With r2SCAN, we obtain for a (110)-oriented surface of tetragonal V₆TcRu in I4/mmm, no. 139 a surface energy γ of 3.41 J/m².
Calculations on rhombohedral Y₆Ta₅C₁₁ in R-3m, no. 166 with r2SCAN yield an average volume per atom of 13.4 Å3/atom.
Calculations on a (111)-oriented surface of monoclinic KSn₂I₄Br in P2₁/c, no. 14 with r2SCAN (remark: perhaps lowered by a distortion) yield a surface energy γ of 0.10 J/m².
With r2SCAN, we obtain for triclinic Lu₈Si₄O₁₉(O₂) in P1, no. 1 an average volume per atom of 12.6 Å3/atom.
Calculations on monoclinic MnFeSi₂ in P2₁, no. 4 with r2SCAN yield an average formation energy E_f for a vacancy set of 1.13 eV.
Calculations on a (100)-oriented surface of orthorhombic Hf₂S₃ in Fddd, no. 70 (slab: large) with the study of adsorption in BEEF-vdW (on RPBE's structures) yield a BEEF-vdW error estimate for E_ads(H) of 0.17 eV.
Calculations on lithium at the beryllium position in monoclinic ZnBe₄Se₅ in P2₁, no. 4 with the study of a defect (r2SCAN+rVV10, against HSE06's band edges, with one trapped carrier's self-interaction removed) yield a ΔEf of the defect at midgap under optimal growth conditions for its formation of -0.45 eV.
With r2SCAN+rVV10, we obtain for the (10-14) surface of BaZn3S4 in P3121 a surface energy γ of 0.72 J/m².
With r2SCAN, we obtain for rhombohedral Zr₄V₂W₃Re₃ in R-3m, no. 166 a volumetric mass density of 12.43 g/cc, an E_compound − E_competing phases of 25 meV per atom, a cohesive energy per atom of 6.85 eV per atom and a density of states at the Fermi level of 0.49 per eV per atom.
With r2SCAN, we obtain for Ba2Sc4Os2SnGe in P4/nmm an average volume per atom of 25.3 Å3/atom.
With HSE06, we obtain for ferberite (iron(II) tungstate) a calculated band gap of 2.06 eV.
Calculations on a (010)-oriented surface of orthorhombic NbGaGe in Cmcm, no. 63 with r2SCAN yield a r2SCAN molecular adsorption energy of H₂ of -0.21 eV.